{"compound": "rock-salt magnesium monoxide", "system": "B(Mg)-H(i), charge +1, spin 1/2, about Cs symmetry, nucleus: Mg with 6 O at 2.03 to 2.12 Å and 1 B at 2.52 Å, 2.52 Å from the atom with the most spin, mean of 2 alike", "method": "r2SCAN on HSE06 geometries", "remark": "this charge is never the stable one; the isotropic part lacks core polarization", "²⁵Mg isotropic hyperfine coupling constant [MHz]": -1.75, "anisotropic ²⁵Mg hyperfine coupling constant b (A∥ = a + 2b) [MHz]": -0.14}